Computed values

r2SCAN+rVV10 run on ordered CuTe0.25S0.75 in Pmn2_1 finished: volume per atom = 18.6 A^3/atom
DFT-r2SCAN run on silver cadmium aluminum telluride (AgCdAlTe3) in Cm finished: volume per atom = 32.2 A^3/atom
DFT-r2SCAN run on Ca12MgZn5 in Immm finished: volume per atom = 32.0 A^3/atom
DFT-r2SCAN run on ZnSr2SbP in Cmc2_1 finished: volume per atom = 29.2 A^3/atom
DFT-r2SCAN run on ScSbO3 in R3m finished: volume per atom = 14.8 A^3/atom
DFT-r2SCAN run on Cd5Se4S in P3m1 finished: volume per atom = 28.1 A^3/atom
DFT-r2SCAN run on Mg2Na2Si5O13 in C2/m finished: volume per atom = 11.8 A^3/atom
DFT-r2SCAN run on intermetallic Fe13Ir3 in Pm-3m finished: volume per atom = 12.4 A^3/atom